| formula | case | theory | remark | enthalpy of mixing from the two-dimensional end members PtS2 and PtSe2 of the same structure type [meV/atom] |
|---|---|---|---|---|
| Pt4Se3S5 | sheet | DFT (PBE) | doubtful: the cell and its end members may not have kept one structure | 4.454 |